Computed values

With r²SCAN, we obtain for the tetragonal CuAl2(100) surface [I4/mcm] (C16 structure, 18.0 Å slab, relaxed in the 1×1 cell, a cut that shares one atomic plane's atoms between the two sides, with Al outermost on both sides, on one of the slab's two faces, for the outermost Al atom) an outward displacement relative to the bulk-terminated position, lower of 2 distinct values of -0.34 Å, a surface-normal relaxation from the bulk site, positive outward, greater of 2 distinct values of -0.32 Å, a lateral shift from the ideal bulk position, minimum of 2 distinct values of 0.10 Å, an in-plane displacement from the bulk position, larger of its 2 distinct values of 0.56 Å, a Bader atomic charge (minimum of 2 unique values) of 0.20 e and a QTAIM charge (higher of the 2 different values it takes) of 0.41 e.
With r²SCAN, we obtain for the (010) surface of HfO2 [Pca21] (polar orthorhombic structure, axes b < c < a, 20.1 Å slab, relaxed in the 1×1 cell, cut between atomic planes 0.71 Å apart, with O outermost on both sides, for the O atom 1.81 Å below the outermost atom) an outward displacement from the ideal bulk position of 0.07 Å, a magnitude of the lateral shift from the unrelaxed bulk position of 0.07 Å, a net Bader charge of -1.37 e and a d_min(O-Hf) of 2.166 Å.
Calculations on the orthorhombic TiSi2(010) surface [Cmcm] (C49 structure, axes a < c < b, 20.3 Å slab, relaxed in the 1×1 cell, cut between atomic planes 1.57 Å apart, with Si outermost on both sides, for the Ti atom 0.47 Å below the outermost atom) with r²SCAN yield an outward displacement from the ideal bulk position of -0.01 Å, a magnitude of the lateral shift from the unrelaxed bulk position of 0.00 Å, a net Bader charge of 1.17 e and a d_min(Ti-Si) of 2.551 Å.
Calculations on the cubic GaP(111) surface [F-43m] (18.9 Å slab, relaxed in the 1×1 cell, cut between atomic planes 2.36 Å apart, with Ga outermost on one side and P on the other, on the side cut with Ga outermost, for the P atom 0.71 Å below the outermost atom) with r²SCAN (remark: may depend on the slab's thickness) yield an outward displacement from the ideal bulk position of 0.04 Å, a magnitude of the lateral shift from the unrelaxed bulk position of 0.00 Å, a net Bader charge of -0.88 e, a d_min(P-Ga) of 2.335 Å and a local magnetic moment of 0.02 μB.
Calculations on the hexagonal AlN(11-22) surface [P6_3mc] (wurtzite structure, 18.4 Å slab, relaxed in the 1×1 cell, a corrugated cut whose sides interlock by 0.31 Å, with Al outermost on one side and N on the other, on the side cut with Al outermost, for the N atom 1.26 Å below the outermost atom) with r²SCAN (remark: may depend on the slab's thickness) yield an outward displacement from the ideal bulk position of 0.04 Å, a magnitude of the lateral shift from the unrelaxed bulk position of 0.17 Å, a net Bader charge of -2.40 e, a d_min(N-Al) of 1.904 Å and a local magnetic moment of 0.03 μB.
Calculations on the cubic AlSb(110) surface [F-43m] (19.7 Å slab, relaxed in the 1×1 cell, cut between atomic planes 2.18 Å apart, with Al and Sb outermost on both sides, for the Al atom 0.79 Å below the outermost atom) with r²SCAN yield an outward displacement from the ideal bulk position of -0.54 Å, a magnitude of the lateral shift from the unrelaxed bulk position of 0.47 Å, a net Bader charge of 1.56 e and a d_min(Al-Sb) of 2.642 Å.
With r²SCAN, we obtain for the hexagonal TiB2(11-20) surface [P6/mmm] (AlB2-type structure, 16.6 Å slab, relaxed in the 1×1 cell, cut between atomic planes 1.51 Å apart, with Ti and B outermost on both sides, for the B atom 1.50 Å below the outermost atom) an outward displacement from the ideal bulk position of 0.03 Å, a magnitude of the lateral shift from the unrelaxed bulk position of 0.01 Å, a net Bader charge of -0.75 e and a minimum B-B distance of 1.719 Å.
Calculations on the (100) surface of SiO2 [P42/mnm] (rutile-type structure, 16.7 Å slab, relaxed in the 1×1 cell, cut between atomic planes 0.47 Å apart, with O outermost on both sides, for the outermost O atom) with r²SCAN yield an outward displacement from the ideal bulk position of 0.08 Å, a magnitude of the lateral shift from the unrelaxed bulk position of 0.24 Å, a net Bader charge of -1.56 e and a d_min(O-Si) of 1.682 Å.
With r²SCAN, we obtain for the cubic RuAl(311) surface [Pm-3m] (16.2 Å slab, relaxed in the 1×1 cell, cut between atomic planes 0.45 Å apart, with Ru outermost on one side and Al on the other, on the side cut with Al outermost, for the outermost Al atom) (remark: r2SCAN probably overstates the clean faces' magnetism) an outward displacement from the ideal bulk position of -0.18 Å, a magnitude of the lateral shift from the unrelaxed bulk position of 0.18 Å, a net Bader charge of 1.44 e, a d_min(Al-Ru) of 2.441 Å and a local magnetic moment of 0.00 μB.
With GGA-PBEsol, we obtain for the step running along the [010] direction on the (100) facet of cubic Pt [Fm-3m] (unreconstructed, one layer high, from the vicinal (301) surface with terraces 5.9 Å wide, for the Pt atom with 11 neighbours within 3.32 Å) an outward relaxation perpendicular to the vicinal surface relative to the bulk-terminated position of 0.09 Å, a mean bond strain with respect to the bulk crystal of -0.1 % and a mean energy of the filled d states (E_F set to zero) of -3.18 eV.
Calculations on the cubic SrTiO3(111) surface [Pm-3m] (cubic perovskite structure, 15.8 Å slab, relaxed in the 1×1 cell, a cut that shares one atomic plane's atoms between the two sides, with O outermost on one side and Sr and O on the other, on the side cut with O outermost, for the Sr atom 1.97 Å below the outermost atom) with r²SCAN (remark: in r2SCAN the structure is unstable, or nearly so, even before it's strained; may depend on the slab's thickness) yield an outward displacement from the ideal bulk position of 0.04 Å, a magnitude of the lateral shift from the unrelaxed bulk position of 0.08 Å, a net Bader charge of 1.63 e and a d_min(Sr-O) of 2.593 Å.
With r²SCAN, we obtain for the orthorhombic Si2N2O(010) surface [Cmc2_1] (sinoite structure, axes c < b < a, 16.5 Å slab, relaxed in the 1×1 cell, cut between atomic planes 1.37 Å apart, with N outermost on both sides, for the outermost O atom) an outward displacement from the ideal bulk position of 0.50 Å, a magnitude of the lateral shift from the unrelaxed bulk position of 0.14 Å, a net Bader charge of -1.63 e and a d_min(O-Si) of 1.622 Å.
With r²SCAN, we obtain for the (110) surface of ZrN [Fm-3m] (16.2 Å slab, relaxed in the 1×1 cell, cut between atomic planes 1.62 Å apart, with Zr and N outermost on both sides, for the N atom 1.51 Å below the outermost atom) (remark: r2SCAN probably overstates the clean faces' magnetism) an outward displacement from the ideal bulk position of 0.06 Å, a magnitude of the lateral shift from the unrelaxed bulk position of 0.00 Å, a net Bader charge of -1.95 e, a d_min(N-Zr) of 2.214 Å and a local magnetic moment of 0.00 μB.
With r²SCAN, we obtain for the cubic BeTe(110) surface [F-43m] (20.0 Å slab, relaxed in the 1×1 cell, cut between atomic planes 2.00 Å apart, with Be and Te outermost on both sides, for the outermost Te atom) an outward displacement from the ideal bulk position of 0.15 Å, a magnitude of the lateral shift from the unrelaxed bulk position of 0.09 Å, a net Bader charge of -1.49 e and a d_min(Te-Be) of 2.378 Å.
Calculations on the orthorhombic ZrSi2(101) surface [Cmcm] (C49 structure, axes c < a < b, 13.0 Å slab, relaxed in the 1×1 cell, a cut that shares one atomic plane's atoms between the two sides, with Si outermost on one side and Zr and Si on the other, on the side cut with Si outermost, for the Si atom 0.26 Å below the outermost atom) with r²SCAN (remark: may depend on the slab's thickness) yield an outward displacement from the ideal bulk position of 0.10 Å, a magnitude of the lateral shift from the unrelaxed bulk position of 0.12 Å, a net Bader charge of -0.88 e and a minimum Si-Si distance of 2.34 Å.